At the BLYP level, GeHfO3 (space group Pm-3m) (P = 12 GPa) shows a mean electron mass of 0.29 electron masses.